Simulation summary

tetragonal Sc-Co-Zn compound Sc3Co2Zn [P4/mmm] | HSE (remark: doubtful) | cell volume per atom 17.3 Å³ per atom
hexagonal Sr2Li2PAs [P-6m2], keeping the Li2Ba2PAs lattice | HLE16 | computed VBM–CBM gap 1.46 eV
cubic sodium lanthanum gold arsenide NaLaAuAs [F-43m] | HSEsol | computed direct gap Eg,dir 0.861 eV
TiZrSnC [P63mc], on the lattice of ScZrSnC | r²SCAN | computed VBM–CBM gap 0.00 eV
rhombohedral calcium cadmium oxide CaCdO2 [R-3m] | GGA-PBEsol | c13 85.20 GPa | c33 196.6 GPa | c44 49.23 GPa | νH 0.310 | polycrystalline longitudinal elastic wave velocity vl 5.903 km/s | isotropic aggregate VS 3.097 km/s
cubic zirconium lead oxide Zr3PbO8 [P-43m] | GGA-PBEsol (remark: doubtful: the cell is unstable against strain in DFT) | B0 215 GPa
rhombohedral yttrium chromium fluoride YCrF6 [R-3], biaxially strained by -4.5% in the (0001) plane | r²SCAN | net magnetic moment μ 0.38 μ_B/atom
monoclinic actinium copper fluoride AcCuF6 [C2/m] | GGA-PBEsol | E_form -2.77 eV per atom